DFT results

## Tl$_4$PuSe$_4$ in C2/m, #12
r2SCAN+rVV10 results
magnetic moment at the Pu site: 4.25 μB

## Sr$_2$MgRh$_4$Sn$_3$ in P$\bar{4}$m2, #115
DFT (r2SCAN) results
bare intraband plasma frequency ħω_p: 3.70 eV
smallest principal value of unscreened ħω_p: 3.48 eV
lowest plasmon energy: 12.47 eV
plasmonic quality factor −ε$_1$/ε$_2$ at 633 nm: 0.35
opaque-surface solar absorptance α$_{sol}$: 40 %
visible light transmittance of a 10 nm film: 30 %

## Mn$_4$FeO$_8$ in C2/m, #12
r2SCAN+U results
bulk modulus: 97 GPa

## RbGdCuS$_3$ in Cmcm, #63
hybrid DFT (HSE06) results
theoretical direct band gap: 0.90 eV